Computed values

Ti2V2O9 [I4/m, tetragonal] by r2SCAN meta-GGA → formation enthalpy -2.8 eV/atom
Si3ON3H [Cc, monoclinic] by r2SCAN meta-GGA → high-frequency dielectric constant ε∞ (r2SCAN) 3.06
BaAuF [P21/m, monoclinic] by DFT (PBE) → volumetric mass density 7.68 g/cc, formation energy ΔEcp relative to the most competing phases 86 meV atom⁻¹, E_coh per atom 4.27 eV/atom
BaPb2WO6 [P21/m, monoclinic] by r2SCAN meta-GGA → net magnetization 0.0 μB per atom